Task: estimate the HSE06//r²SCAN+rVV10 result for the removal of one surface atom as CF(g) on initially bare diamond(100), with symmetric dimers (2×1), after adsorbing 7.9 HF per nm² (1.01 nm² surface cell) (remark: not checked against measurements; an upper bound; r2SCAN+rVV10's magnetism here may be an artefact).
Answer: ΔE_removal at the most favorable site found, with any ligands drawn from the surface 9.42 eV

Task: estimate the r²SCAN ΔSCF result for an In atom (with a share of the trapped electrons; neighbours O at 2.11, 2.14, 2.20 and 2.38 Å; nearest metal Ga at 2.75 Å; 5.27 Å from the defect) at interstitial H (charge -1; as a hydroxyl; nearest metals Zn at 2.4 Å, Zn at 2.4 Å, Zn at 2.4 Å, Ga at 2.6 Å and In at 2.7 Å) in amorphous multicomponent oxide with In, Ga and Zn cations in a mole ratio of 5:1:6 (remark: not checked against measurements; a learned potential made the glass; it may ionize in a larger cell; metals trap two of the electrons, and in HSE06 such forms are almost never as stable as charge +1; includes a lasting rearrangement of the glass; without the cell's charged background, about 0.2 eV higher per unit of positive charge).
Answer: In 3d binding energy relative to the average for indium in the defect-free film -0.52 eV

Task: estimate the r²SCAN (VASP) result for O on C's site at the intrinsic stacking fault on (111) in SiC (space group F-43m) (charge 0, relative to its site in the bulk) (remark: not checked against measurements; the charge may not stay on the guest; a lower structure may be missing).
Answer: segregation energy E_seg (negative if favourable) in locally hexagonal stacking, 0.3 Å from the fault centre on the anion-face side 0.558 eV, site energy at 2.2 Å from the fault center toward the cation face (hexagonal stacking) 0.461 eV, relative energy of the site in a cubic-stacked layer 2.8 Å from the fault centre towards the anion-terminated face 0.353 eV, E_seg (cubic stacking, 4.7 Å from the fault midplane toward the cation face) 0.182 eV and E_seg (cubic stacking, 12.3 Å from the fault midplane toward the cation face) 0.020 eV

Q: What does DFT-LDA give for perovskite SrHfO3 with 2 substitutional In_Hf and 1 V_O in 8 formula units (min-energy config. found, stress = 0, SG Pm, axes a_pc ≤ b_pc ≤ c_pc) (remark: the same calculation in PBEsol on the r2SCAN+rVV10 structure missed its lab check)?
A: The a-axis high-frequency permittivity ε_∞ is 4.30, the high-frequency dielectric constant along b is 4.51 and the electronic (ion-clamped) permittivity along c is 4.50.

Q: What does DFT (r2SCAN) give for the point defect B_N in hexagonal boron nitride (spin magnetic moments of 0 and 1 μB in charge states 0 and -1, respectively) (remark: such values missed their lab check)?
A: The structural relaxation energy of the q = 0 state from the atomic positions of the q = -1 state is 0.39 eV, the Huang–Rhys factor for lattice relaxation after the charge-state change -1 → 0, evaluated in charge state 0 is 7.1, the effective mode energy in charge state 0, one-dimensional 0/-1 configuration coordinate is 42 meV, the structural relaxation energy of the q = -1 state from the atomic positions of the q = 0 state is 0.37 eV, the Huang–Rhys factor for lattice relaxation after the charge-state change 0 → -1, evaluated in charge state -1 is 7.0 and the effective mode energy in charge state -1, one-dimensional 0/-1 configuration coordinate is 39 meV.

Task: estimate the binary-encounter-Bethe (BEB) theory on G0W0 levels//ωB97X-D3(BJ) result for gaseous Ir(EtCp)(C2H4)2 (name: (ethylcyclopentadienyl)bis(ethylene)iridium) (remark: not checked against measurements).
Answer: maximum total electron-impact ionization cross section 38.4 Å² and electron energy at the ionization cross section maximum 70 eV

Q: What does r²SCAN+rVV10 give for the reaction Si-O + HCl → Si-Cl + H-O of one molecule with one Si-O bond in La2Si2O7 in non-crystalline form (at one 1.63 Å bond picked for a low product, with the attacked Si bonded to 4 O, and the leaving O to 1 Si and 3 La at angles of 86°, 89° and 155° to the bond, in the product) (remark: a learned potential made the glass; other bonds change too; the molecule falls apart with no barrier)?
A: The Bader atomic charge Q of the attacked silicon centre is 3.16 e, the net Bader charge on the departing O is -1.32 e, the net Bader charge on the reacting molecule's Cl is -0.79 e and the Bader charge of the transferred hydrogen is 0.59 e.

Task: estimate the HSE06 on r²SCAN+rVV10 geometries result for Sc-substituted m-phase ZrO2 (P21/c) with a Sc cation fraction of 12.5% and a compensating O-vacancy fraction of 3.12% (lattice-matched to the polar phase's (001) plane under -2% biaxial strain, own minimum-energy orientation, cation disorder from a single Zr28Sc4O62 SQS) (remark: not checked against measurements; the polar phase is strongly distorted).
Answer: relative energy with respect to the ferroelectric Pca2_1 film -32.4 meV per formula unit

Q: What does DFT (r2SCAN) give for an O atom (bonded to 1 Ga and 2 Zn; 2.99 Å from the defect) at an O vacancy with one H 3.9 Å away (charge -1; as H on metal; the missing O was bonded to 1 Ga and 3 Zn; the metals nearest to the vacant site are Zn at 1.5 Å, Zn at 1.6 Å, Zn at 1.8 Å, Zn at 2.0 Å and Zn at 3.3 Å) in gallium zinc oxide (amorphous, 1 Ga per 2 Zn) (remark: not checked against measurements; a learned potential made the glass; metals trap two of the electrons, and in HSE06 such forms are almost never as stable as charge +1; without the cell's charged background, about 0.2 eV higher per unit of positive charge; with the core hole its sign may differ)?
A: The ΔE_B(O 1s, initial state) with respect to the pristine-film O average is -0.37 eV and the ΔE_B(O 1s, initial state) with respect to the same site in the defect-free cell is 0.14 eV.

Task: estimate the r²SCAN+rVV10 result for wurtzite GaN with Ca on 8.33% of the cation sites and Sn on 8.33% of the cation sites (stress-free, one quasi-random Ga40Ca4Sn4N48 cell, uniform polarization reversal through the layered hexagonal structure).
Answer: volume per cation site (TS) 23.39 Å^3, (c/a)_TS 1.379 and calculated energy gap (at the transition state) 1.27 eV

Task: estimate the DD-PBE0 on HSE06 geometries result for the Al_Zn-Ag_Zn complex in zincite (zinc oxide) (charge +1, spin 1/2, about C1 symmetry, nucleus: Ag with 4 O at 2.10 to 2.40 Å, part of the defect and with the most spin).
Answer: net spin within the atom's Voronoi cell 0.418 electrons

Task: estimate the HISS result for C on Si's site next to a vacancy of N in beta-Si3N4 (space group P63/m) (on the N site with 3 Si neighbours at a mean 1.74 Å, net spin 0 μB at charge -1 and 1 μB at charge -2, in a metastable form at charge -1) (remark: this method missed its lab check).
Answer: double acceptor level (−/2−) above E_v 4.28 eV and double acceptor level (−/2−) below E_c 2.34 eV

Q: What does RPBE//rev-vdW-DF2 give for the reaction Zr(CH3O)(MeCp)(CH3)* → Zr(MeCp)(CH3)* + CH3O* on Si-terminated ZrSi2(021) (axes c < a < b)?
A: The reaction barrier measured from the adsorbed reactant is 0.49 eV.

Task: estimate the r²SCAN with a full core hole result for an O atom (of a hydroxyl; neighbours Zn at 2.06 Å (which has 4 O), Zn at 2.07 Å (4 O), Zn at 2.09 Å (4 O); H at 0.970 Å; 0.97 Å from the defect) at interstitial H (charge +1; as a hydroxyl; nearest metals Zn at 2.4 Å, Zn at 2.5 Å, Zn at 2.5 Å, Zn at 2.6 Å and Zn at 2.7 Å) in amorphous In-Zn oxide (In:Zn = 1:5) (1 eV broadening, energy scale calibrated to ZnO's measured peak) (remark: such values missed their lab check; a learned potential made the glass; includes a lasting rearrangement of the glass).
Answer: E_onset (O K-edge, σ = 0.25 Mb) 533.19 eV, centroid energy of the O K-edge absorption spectrum between 528 and 548 eV 539.18 eV, O K-edge XAS peak position (1st of 2 peaks) 536.3 eV and position of the 2nd of 2 oxygen K-edge absorption peaks 542.9 eV

Q: What does hybrid DFT (HSE06) give for the Nb_Hf-C_O complex in monoclinic hafnium oxide (charge 0, spin 1/2, on the O site with 4 Hf at a mean 2.20 Å, about C1 symmetry, nucleus: O with 3 Hf at 2.04 to 2.15 Å, 2.9 Å from the atom with the most spin) (remark: this charge is never the stable one)?
A: The ¹⁷O HFC principal value A_ii (lowest in magnitude) is -4.17 MHz, the ¹⁷O A-tensor eigenvalue of intermediate magnitude is -4.29 MHz, the principal component of A(¹⁷O) with the largest absolute value is -16.3 MHz and the core contribution to the ¹⁷O Fermi contact term is 3.12 MHz.

Q: What does r²SCAN-D4//ωB97X-D3(BJ) give for gaseous MnCp(CO)(CNMe)⁺ (sextet, cation of: carbonyl(cyclopentadienyl)(methyl isocyanide)manganese) (remark: a ground state's spin is unsure)?
A: The E_elec(S = 3/2) − E_elec(S = 5/2) is -0.51 eV.